Computed values

1. In₂Al₄As₅Bi in P3m1, -1.5% biaxial strain in the (0001) plane: r2SCANh calculated band gap Eg 0.69 eV